1. α-ScO(OH) (space group Pnma): derived from the RPA on the volume (on r2SCAN's orbitals) theoretical density from the RPA equilibrium volume 3.256 g cm⁻³; vs lab value: ScO(OH) (orthorhombic, Cmcm): density = 3020 kg/m³
2. Cu2SnSeS2 (space group No. 36): derived from the RPA on the volume (on r2SCAN's orbitals) theoretical density from the RPA equilibrium volume 5.14 g cm⁻³
3. beta-MoGe2 (space group I4/mmm): derived from the RPA on the volume (on r2SCAN's orbitals) theoretical density from the RPA equilibrium volume 8.95 g cm⁻³; vs lab value: density = 8.91 g/cm³ (β, MoSi2 type, calculated from X-ray cell)
4. Hf4CuSi4 (space group No. 12): derived from the RPA on the volume (on r2SCAN's orbitals) theoretical density from the RPA equilibrium volume 10.08 g cm⁻³
5. tetragonal BaWO4: derived from the RPA on the volume (on r2SCAN's orbitals) theoretical density from the RPA equilibrium volume 6.36 g cm⁻³; vs lab value: density = 6.35 g/cm³ (tetragonal)
6. Si5O(PO4)6 (space group No. 148): derived from the RPA on the volume (on r2SCAN's orbitals) theoretical density from the RPA equilibrium volume 2.816 g cm⁻³
7. KCuZnTe2 (space group No. 119): derived from the RPA on the volume (on r2SCAN's orbitals) theoretical density from the RPA equilibrium volume 5.189 g cm⁻³; vs lab value: KCuZnTe2 (tetragonal, I4/mmm): density = 5.172 g/cm³ (X-ray density)
8. Ag2SnSeS2 (space group No. 36): derived from the RPA on the volume (on r2SCAN's orbitals) theoretical density from the RPA equilibrium volume 5.21 g cm⁻³
9. SrSi7N10 (space group No. 7): derived from the RPA on the volume (on r2SCAN's orbitals) theoretical density from the RPA equilibrium volume 3.298 g cm⁻³
10. layered LiMoO2 (space group No. 166): derived from the RPA on the volume (on r2SCAN's orbitals) theoretical density from the RPA equilibrium volume 6.25 g cm⁻³
11. α-Zn3V2O8: derived from the RPA on the volume (on r2SCAN's orbitals) theoretical density from the RPA equilibrium volume 4.835 g cm⁻³; vs lab value: density = 5000 kg/m³, or 5 g/cm³
12. ordered WTe0.5Se1.5 (space group No. 156): derived from the RPA on the volume (on r2SCAN's orbitals) theoretical density from the RPA equilibrium volume 9.30 g cm⁻³